Calculated properties

Task: estimate the DLPNO-CCSD(T)/CBS//B3LYP-D4 plus ωB97M-V/SMD solvation result for Si–Si bond cleavage by water in the Si cluster model SiH2(OH)-SiH(SiH3)2 in the aqueous phase (+3 explicit H2O, pure H2O, direct, no adduct) (remark: this method missed its lab check; the change with temperature is unreliable).
Answer: lg(k/s⁻¹) per bond from Eyring theory in pure H2O at 80 °C -2.6 and lg(k/s⁻¹) per bond from Eyring theory in pure H2O at 160 °C -1.3

Q: What does HSE06 on r²SCAN+rVV10 geometries give for monoclinic (P21/c) ZrO2 with Lu on 12.5% of the cation sites and Ta on 12.5% of the cation sites (stress-free, one quasi-random Zr24Lu4Ta4O64 cell) (remark: not checked against measurements)?
A: The shift of the highest occupied level from its position in the polar Pca2_1 phase, using anion alignment is -0.01 eV and the CBM relative to the polar Pca21 phase's CBM, anion-aligned is -0.24 eV.

Task: estimate the ωB97M(2)//PBE0-D3(BJ) result for the gas-phase reaction HfCp(NMe2)3 + H2O → HfCp(NMe2)2(OH) + HNMe2 (remark: not checked against measurements).
Answer: molar enthalpy of reaction, Δ_rH_m, at 298 K -55.0 kJ mol⁻¹

Task: estimate the ωB97X-D3(BJ) result for gaseous Co(NH2) (name: amidocobalt).
Answer: Hirshfeld charge q(Co) 0.22 e, Hirshfeld charge of the amido ligand -0.22 e, Co Hirshfeld spin population 1.91 and net spin population on the amido moiety in the Hirshfeld scheme 0.09

Q: What does B2GP-PLYP-D3(BJ)//ωB97X-D3(BJ) give for the dissociation of PtBr3 into PtBr2 and Br in the gas phase (remark: not checked against measurements)?
A: The 0 K bond dissociation energy is 1.72 eV.

Task: estimate the ωB97M-V//ωB97X-D3(BJ) result for gaseous HfCp(NMe2)2 (name: (cyclopentadienyl)bis(dimethylamido)hafnium) (remark: more diffuse functions might bind the anion more; the ion is at best metastable).
Answer: Hf-centred 5d character of the orbital holding the additional electron in the structurally relaxed anion 55 %, Hf-centred 6s character of the orbital holding the additional electron in the structurally relaxed anion 24 %, C-centred 2p character of the orbital holding the additional electron in the structurally relaxed anion 13 %, excess-electron orbital weight outside the occupied free-atom shells (relaxed anion) 6 % and root-mean-square (RMS) radius of the orbital occupied by the extra electron in the geometry-optimized anion 2.4 Å

Q: What does HSE06 on r²SCAN geometries give for an O atom (bonded to 1 Ga and 3 Zn; 3.21 Å from the defect) at interstitial H (charge -1; as a hydroxyl; nearest metals Ga at 2.3 Å, Zn at 2.4 Å, Ga at 2.7 Å, Ga at 2.8 Å and Zn at 2.9 Å) in amorphous gallium zinc oxide with an atomic Ga:Zn ratio of 1:2 (remark: such values missed their lab check; a learned potential made the glass; metals trap two of the electrons, and in HSE06 such forms are almost never as stable as charge +1)?
A: The oxygen-17 quadrupolar coupling C_Q is 3.01 MHz.

Q: What does rev-vdW-DF2 give for the reaction of adsorbed H2 with adsorbed F to form adsorbed HF and adsorbed H on tungsten (110) (remark: this method missed its lab check)?
A: The ΔE‡ from the separately adsorbed reactants is 0.84 eV.